Simulation summary

β-Si3N4(0001) slab capped with 6.0 NH2/nm² and 6.0 NH/nm², etch step (*N)2(*NH)Si(OCH3) + HCl(g) → (*N)2(*NH)SiCl + CH3OH(g) (HCl replacing OCH3), 1.50 nm² cell by HSE06-D3(BJ)//r2SCAN+rVV10 with a CCSD(T) cluster correction (remark: r2SCAN+rVV10 missed its lab check on barriers; a higher saddle may lie on the way; a proton is already shared or passed in the adsorbed state; the saddle may be that of another motion) -> Ea (from the adsorbed state) 2.55 eV
gaseous CrO2(OH)2, name: dihydroxodioxochromium by binary-encounter-Bethe (BEB) theory on G0W0 levels//ωB97X-D3(BJ) (remark: not checked against measurements) -> 12 eV total electron ionisation (EI) cross-section 0.00216 Å², 15 eV total electron ionisation (EI) cross-section 0.625 Å², 20 eV total electron ionisation (EI) cross-section 2.57 Å², 30 eV total electron ionisation (EI) cross-section 5.61 Å², 50 eV total electron ionisation (EI) cross-section 8.71 Å², 70 eV total electron ionisation (EI) cross-section 9.85 Å²
gaseous AlCl2(NMe2), name: dichloro(dimethylamido)aluminium by binary-encounter-Bethe (BEB) theory on G0W0 levels//ωB97X-D3(BJ) (remark: not checked against measurements) -> ionization rate constant Kiz for Maxwellian electrons at Te = 2 eV 3.7e-16 m³/s, ionization rate constant Kiz for Maxwellian electrons at Te = 3 eV 3.2e-15 m³/s, ionization rate constant Kiz for Maxwellian electrons at Te = 5 eV 2.3e-14 m³/s, ionization rate constant Kiz for Maxwellian electrons at Te = 10 eV 1.2e-13 m³/s
amorphous mixed oxide of indium, gallium and zinc in the atomic proportions 10:1:1, In atom (bonded to 5 O; 2.98 Å from the defect) at an O vacancy holding two H (charge 0; as two H on metals; the missing O was bonded to 2 In and 1 Ga; nearest metals In at 1.8 Å, In at 2.1 Å, Ga at 2.9 Å, In at 3.2 Å and In at 3.5 Å) by LAK on r2SCAN geometries (remark: such values missed their lab check, which had only other elements; a learned potential made the glass) -> ¹¹⁵In quadrupolar coupling constant C_Q 232 MHz